DFT results

| Compound | Symmetry | Case | Theory | Remark | Result | observed |
|---|---|---|---|---|---|---|
| Hg3CdS2Se2 | #35 | - | DFT (PBEsol) | - | shear modulus (Hill average) 14.88 GPa; Young's modulus (Hill average) 40.98 GPa; Poisson's ratio (Hill average) 0.377; longitudinal speed of sound in a polycrystal 3.233 km/s; transverse speed of sound in a polycrystal 1.434 km/s; elastic Debye temperature 160.9 K | - |
| Mg3Ru | #194 | - | r2SCAN meta-GGA | - | density of states within about 0.2 eV of the Fermi level 0.562 states/eV per atom | - |
| Mg2HgZnTe4 | #25 | -0.8% isotropic strain within the (100) plane | r2SCAN meta-GGA | - | energy relative to the unstrained cell 0.930 meV/atom; mean in-plane stress, positive in tension -0.571 GPa | - |
| In4Se5S | Cm | - | PET-MAD-S 1.6+D3(BJ) (machine-learned potential) | - | highest zone-centre vibration of the computed cell 291.9 cm⁻¹; energy of mixing from In2S3 and In2Se3 in the Cm structure 3.594 meV/atom | - |
| alpha-PbF2 | Pnma | - | r2SCAN meta-GGA | - | transverse speed of sound in a polycrystal 1.424 km/s; elastic Debye temperature 189.8 K | PbF2 (fluorite, Fm-3m): transverse speed of sound = 1.717 km/s (single crystal, 300 K, Hill average of single-crystal constants, ultrasonic pulse); PbF2 (β, Fm-3m): Debye temperature = 218 K |
| B3PAsSb | Cm | - | DFT-LDA | doubtful: it includes the strain energy of another functional's geometry | formation energy 0.02 eV per atom | - |
| Ta3Nb2Rh | #123 | - | DFT (PBEsol) | - | volume 16.9 Å³ per atom | - |
| BaCuGe3 | #107 | - | PBEsol+SOC | - | theoretical band gap 0.00 eV | - |